With r2SCAN+rVV10, we obtain for the reaction Ti-O + H2 → Ti-H + H-O of one molecule with one Ti-O bond in glassy SrTiO3 (at one 1.79 Å bond picked for a low transition state, with the attacked Ti bonded to 5 O, and the leaving O to 1 Ti and 3 Sr at angles of 108°, 119° and 131° to the bond, in the product) (remark: a learned potential made the glass; other bonds change too; reducing the cations instead may be far more favourable; the attacked bond doesn't fully break) an attacked-Ti Bader charge of 2.19 e, a partial charge (Bader) on the leaving O of -1.37 e, a QTAIM charge of the molecule's attacking H atom of -0.58 e and a Bader charge on the transferred H atom of 0.61 e.

With r2SCAN+rVV10, we obtain for the reaction Ti-O + HBr → Ti-Br + H-O of one molecule with one Ti-O bond in glassy TiO2 (at one 2.08 Å bond picked for a low transition state and for a low product, with the attacked Ti bonded to 5 O, and the leaving O to 2 Ti at an angle of 143° to the bond, before the molecule comes) (remark: a learned potential made the glass) an attacked-Ti Bader charge of 2.32 e and a partial charge (Bader) on the leaving O of -1.04 e.